DFT results

rev-vdW-DF2 run on substitutional Pd at the Rh site 2.3 Å below the Al/Rh-terminated RhAl(110) surface (remark: this method missed its lab check on pure metals) finished: substitution energy E_sub (Pd on the Rh site, elemental solid reference states) = 0.30 eV, E_seg (vs. equivalent site 4.3 Å deep, negative when this site is preferred) = -0.25 eV
RPBE on r2SCAN geometries run on Si_W in a-W39Si23N38, averaged over the different sites (remark: not checked against measurements; a learned potential made the glass) finished: substitutional formation energy referenced to bulk Si and bulk W = 0.20 eV
r2SCAN+rVV10 on rescaled rev-vdW-DF2 geometries run on C49-TiSi2(021), Si-terminated, with one Si at 5.1 Å depth replaced by Ni, a < c < b axis convention (remark: the same calculation in rev-vdW-DF2 missed its lab check on pure metals; the real surface would probably be partly covered by its own adatoms) finished: substitution energy relative to bulk Si and ferromagnetic bulk Ni = 0.22 eV
PBEsol on r2SCAN geometries run on Y on Hf's site in amorphous Hf41Si11N48, mean over sites (remark: not checked against measurements; a learned potential made the glass) finished: substitutional formation energy referenced to bulk Y and bulk Hf = -0.12 eV